Simulation summary

UCl4F [#87]; r2SCAN+rVV10; mean atoms-in-molecules (AIM) basin volume for U 17.1 Å³; mean atoms-in-molecules (AIM) basin volume for Cl 32.7 Å³; mean atoms-in-molecules (AIM) basin volume for F 16.1 Å³
C6H7NO6S2 [P-1]; r2SCAN+rVV10; mean atoms-in-molecules (AIM) basin volume for C 10.7 Å³; mean atoms-in-molecules (AIM) basin volume for H 4.2 Å³; mean atoms-in-molecules (AIM) basin volume for O 17.9 Å³; mean atoms-in-molecules (AIM) basin volume for N 11.1 Å³; mean atoms-in-molecules (AIM) basin volume for S 6.1 Å³
Na2YGaCl6 [R3]; r2SCAN+rVV10; mean atoms-in-molecules (AIM) basin volume for Na 9.2 Å³; mean atoms-in-molecules (AIM) basin volume for Y 14.1 Å³; mean atoms-in-molecules (AIM) basin volume for Ga 24.0 Å³; mean atoms-in-molecules (AIM) basin volume for Cl 34.6 Å³
ZrCr2 [#63]; r2SCAN; mean atoms-in-molecules (AIM) basin volume for Zr 16.2 Å³; mean atoms-in-molecules (AIM) basin volume for Cr 16.9 Å³
nickel chromate [#63]; r2SCAN+U; mean atoms-in-molecules (AIM) basin volume for Ni 8.6 Å³; mean atoms-in-molecules (AIM) basin volume for Cr 7.1 Å³; mean atoms-in-molecules (AIM) basin volume for O 13.4 Å³
La4In5S13 [#55]; r2SCAN; mean atoms-in-molecules (AIM) basin volume for La 20.8 Å³; mean atoms-in-molecules (AIM) basin volume for In 16.9 Å³; mean atoms-in-molecules (AIM) basin volume for S 27.3 Å³
Ti3VSe6 [#148]; r2SCAN; mean atoms-in-molecules (AIM) basin volume for Ti 10.0 Å³; mean atoms-in-molecules (AIM) basin volume for V 11.3 Å³; mean atoms-in-molecules (AIM) basin volume for Se 27.5 Å³
HgCdTe2 [Pbcn]; r2SCAN+rVV10; mean atoms-in-molecules (AIM) basin volume for Hg 29.6 Å³; mean atoms-in-molecules (AIM) basin volume for Cd 23.2 Å³; mean atoms-in-molecules (AIM) basin volume for Te 39.8 Å³
LaGa2 [#141]; r2SCAN; mean atoms-in-molecules (AIM) basin volume for La 24.0 Å³; mean atoms-in-molecules (AIM) basin volume for Ga 23.7 Å³
Ca3Al [#62]; r2SCAN; mean atoms-in-molecules (AIM) basin volume for Ca 21.5 Å³; mean atoms-in-molecules (AIM) basin volume for Al 75.5 Å³
ZrNiCuIn [#216]; r2SCAN; mean atoms-in-molecules (AIM) basin volume for Zr 14.0 Å³; mean atoms-in-molecules (AIM) basin volume for Ni 15.9 Å³; mean atoms-in-molecules (AIM) basin volume for Cu 14.9 Å³; mean atoms-in-molecules (AIM) basin volume for In 18.3 Å³
Ca5Sn [#65]; r2SCAN; mean atoms-in-molecules (AIM) basin volume for Ca 28.4 Å³; mean atoms-in-molecules (AIM) basin volume for Sn 64.5 Å³